Computed values

Q: What does r2SCAN+U give for the (001) face of cryolite-type sodium hexafluorovanadate(III) (outermost layer Na, subsurface F)?
A: The energy of filled surface states above the top of the valence band is 0.12 eV and the tensile surface stress τ averaged over in-plane directions is -0.2 N/m.

Q: What does DFT (r2SCAN) give for a neutral strontium vacancy defect in tetragonal strontium gallium oxide Sr3Ga2O6 (space group I4/mmm, tetragonal) (in the strontium-rich limit, 4e position at fractional coordinates 0, 0, 0.18)?
A: The formation energy before geometry optimization is 9.70 eV and the ΔM_tot is 0.0 μ_B.

Task: estimate the DFT (r2SCAN) result for the AlB2-type titanium diboride (10-10) surface (outermost layer a half layer of Ti, subsurface B).
Answer: E_surf 4.32 J m-2

Q: What does DFT (r2SCAN) give for the orthorhombic Y-Co-Ga compound Y5Co5Ga (001) surface (space group Cmcm, orthorhombic) (outermost layer YCo, subsurface Y)?
A: The WF is 3.32 eV.

Q: What does r2SCAN with HSE06 band edges give for Al on Si's site in Ca2SiB2O7 (space group P-421m) (in the growth that favours it most) (remark: further charges may be stable)?
A: The E_f(q = +1, EF = E_VBM) is 2.21 eV, the E_f(q = 0, EF = E_VBM) is 1.69 eV and the E_f(q = -1, EF = E_VBM) is 3.00 eV.

Task: estimate the DFT (r2SCAN) result for monoclinic Tb-Er-Y-Sc compound Tb6Er2YSc3 (space group C2/m, monoclinic).
Answer: local magnetic moment on Er excluding 4f moments -0.29 μ_B and local magnetic moment on Y excluding 4f moments -0.34 μ_B

Task: estimate the r2SCAN with HSE06 band edges result for Mg on La's site in La2Ti2SiO9 (space group C2/m) (site 4i at 0.11 0 0.69) (remark: further charges may be stable).
Answer: emission bandwidth at 300 K for electron capture by a center of charge 0 0.74 eV

Q: What does r2SCAN+rVV10 give for the (010) surface of PaCl5 (space group C2/c) (ending in Cl over 2 Cl, from the bulk band edges)?
A: The electron affinity (EA) is 5.74 eV.

Task: estimate the hybrid DFT (HSE06) result for the (111) surface of La3Gd5O12 (space group I212121) (ending in 3 O over 6 O, from the bulk band edges).
Answer: electron affinity (EA) 1.05 eV

Q: What does DFT (r2SCAN) give for the (001) surface of BeCdSn2P4 (space group I-4) (ending in half a plane of P over BeSn, from the bulk band edges)?
A: The electron affinity (EA) is 4.29 eV.

Q: What does hybrid DFT (HSE06) give for the nitrogen-hydrogen pair (N_O–H_i) in cubic magnesium oxide (space group Fm-3m, cubic) (remark: N_O–H_i(+4) may not be converged)?
A: The charge-state transition level (4+/+) referenced to the VBM is 0.06 eV and the charge-state transition level (4+/+) under the CBM is 6.49 eV.

Task: estimate the hybrid DFT (HSE06) result for the triclinic C4H7N8NaO3 (100) surface (space group P-1, triclinic) (outermost layer H, subsurface HON, from the bulk band edges).
Answer: IP 6.95 eV